Simulation summary

GeBi4STe6 (space group P-3m1), Sn substituting for Bi (next to 6 Te), 1 in 12 by hybrid DFT (HSE06) => calculated widest band gap in the vicinity of the Fermi level 0.509 eV, calculated energy separation between the highest filled and lowest empty states 0.000 eV
SrCaAuAl (space group Amm2), neutral Al-on-Sr antisite, 24-atom cell, from the pure elements by MACE-MPA-0 (machine-learned potential) => energy of formation 0.8 eV
Ag<sub>5</sub>Au<sub>7</sub> (space group C2/m, monoclinic) by DFT (r2SCAN) => lattice constant a 5.032 Å, b-axis lattice constant 8.763 Å, c 9.633 Å, mass density 15.24 g/cm^3, nearest-neighbor distance averaged over all atoms 2.895 Å, lattice angle β of the conventional cell 100.3 deg
ordered Hg<sub>0.25</sub>Zn<sub>0.75</sub>Se (space group P3m1, trigonal), (11-20) surface, 10.1 Å film by PET-OMAD-S (machine-learned potential) => surface energy per unit area 0.2 J m-2
Au<sub>4</sub>In (space group C2/m, monoclinic), neutral Kr at an interstitial site, 30-atom cell by mBEEF => DOS near E<sub>F</sub> (about ±0.4 eV) 0.254 states/eV per atom
MoV (space group Pm-3m, cubic), (110) surface, 8.6 Å film by DFT (PBEsol) => DOS near E<sub>F</sub> (about ±0.2 eV) 0.951 states/eV per atom
F<sub>6</sub>OsZn (space group P3, trigonal) by DFT (PBEsol) => E<sub>f</sub> -1.8 eV per atom
Mo<sub>3</sub>NbW<sub>2</sub> (space group Cmmm, orthorhombic), (010) surface, 9.5 Å film by HISS => DOS near E<sub>F</sub> (about ±0.2 eV) 1.002 states/eV per atom
Sc10Ga3Sb3 (space group P-62m), neutral Sb interstitial, 32-atom cell, from the pure elements by PET-OMat-S (machine-learned potential) => energy of formation -0.9 eV
NiPdSn<sub>2</sub> (space group P-3m1, trigonal) by DFT (PBEsol) => Debye temperature Θ<sub>D</sub> from the average sound velocity 277.0 K
SnSi2Ge3 (space group C2/m), (110) surface, 7.9 Å film, hydrogen-capped by DFT (PBEsol) => ionization energy 4.5 eV
CoNiW (space group C2, monoclinic) by hybrid DFT (HSE06) => calculated electronic band gap 0.0 eV
Ti3Ni (space group Pm-3n), Hf substituting for Ti, 1 in 24 by DFT (r2SCAN) => DOS near E<sub>F</sub> (about ±0.4 eV) 1.216 states/eV per atom
TaV<sub>5</sub>W<sub>6</sub> (space group Immm, orthorhombic), (001) surface, 13.0 Å film by PBEsol+DMFT => largest lasting magnetic moment of any d shell in the paramagnetic regime 0.316 Bohr magnetons, max. instantaneous d moment 1.907 Bohr magnetons, ratio of the quasiparticle effective mass to the band mass 1.152
HfNZr<sub>2</sub> (space group R-3m, rhombohedral), (11-20) surface, 4.8 Å film by HLE17 => vacuum work function 3.4 eV
FeNi<sub>2</sub>Rh (space group P4/mmm, tetragonal) by DFT (r2SCAN) => E<sub>f</sub> -0.1 eV per atom
As<sub>2</sub>HfNi<sub>7</sub> (space group I4/mmm, tetragonal), (100) surface, 5.6 Å film by r²SCAN+SOC => calculated electronic band gap 0.0 eV
Mg<sub>5</sub>P<sub>8</sub> (space group C2/m, monoclinic) by hybrid DFT (HSE06) => calculated widest band gap in the vicinity of the Fermi level 1.173 eV, calculated energy separation between the highest filled and lowest empty states 1.173 eV
zinc silicate-V, As atom occupying an O lattice site (site 1 of 4), 1 in 16 by DFT-LDA (remark: doubtful) => total magnetic moment per cell 0.500 Bohr magnetons, highest spin magnetic moment among all atomic sites 0.297 Bohr magnetons
L21 AlNbRu<sub>2</sub>, Sb atom occupying a Ru lattice site, 1 in 16 by SevenNet-l3i5 (machine-learned potential) => energy of substitution 2.1 eV
AlAu<sub>3</sub>Y<sub>2</sub>Zn<sub>4</sub> (space group P-4m2, tetragonal) by DFT (PBEsol) => DOS near E<sub>F</sub> (about ±0.4 eV) 0.461 states/eV per atom
Sc4Ir3 (space group R-3m), (0001) surface, 7.3 Å film by HSE12s => DOS near E<sub>F</sub> (about ±0.2 eV) 0.572 states/eV per atom
ordered BaMg<sub>2</sub>Sn<sub>1.5</sub>Ge<sub>0.5</sub> (space group P-4m2, tetragonal), neutral missing Sn atom (5-fold site), 30-atom cell by DFT (r2SCAN) => mean outward displacement of first-shell atoms from the defect site -0.013 Å, maximum atomic displacement in the host lattice 0.393 Å
BaBiS2F (space group P4/nmm), (100) surface, 10.5 Å film by vdW-DF3-opt1 (remark: doubtful: the gap is so narrow that the bands may be crossed or inverted) => calculated electronic band gap 0.1 eV
Ca2PtZn3Ga4 (space group P-4m2), neutral Pt-on-Ga antisite (site 2 of 3), 30-atom cell, from the pure elements by DFT (PBEsol) => energy of formation -0.8 eV
C<sub>2</sub>N<sub>5</sub>Zr<sub>7</sub> (space group C2/m, monoclinic), neutral N on the C site, 42-atom cell by DFT (PBEsol) => DOS near E<sub>F</sub> (about ±0.4 eV) 0.289 states/eV per atom
MgSiO3 post-perovskite (space group Cmcm), Cr substituting for Mg, 1 in 12 by N12 (remark: doubtful: it includes the strain energy of another functional's geometry) => energy of substitution 4.0 eV
Al<sub>2</sub>BaGe<sub>2</sub> (space group I4/mmm, tetragonal) by DFT (r2SCAN) => DOS near E<sub>F</sub> (about ±0.4 eV) 0.204 states/eV per atom
As<sub>2</sub>Pd<sub>7</sub>Zr (space group I4/mmm, tetragonal), (100) surface, 6.1 Å film by vdW-DF2 => calculated electronic band gap 0.0 eV
CrLiSe<sub>2</sub> (space group R-3m, rhombohedral) by HISS => electron band mass 0.71 m_e
KPO2H2 (space group C2/c), Ge substituting for P, 1 in 4 by mBJ => total magnetic moment per cell 1 Bohr magnetons, highest spin magnetic moment among all atomic sites 0.503 Bohr magnetons
Hf<sub>3</sub>N<sub>7</sub>Zr<sub>4</sub> (space group C2/m, monoclinic) by r²SCAN+SOC => DOS near E<sub>F</sub> (about ±0.4 eV) 0.313 states/eV per atom